A (10-10) film of Y3PTe2 (about 11 Å thick (on the ordered crystal's own axes), with Se for the outermost Te) was studied in DFT-LDA, where its work function φ equals 3.43 eV.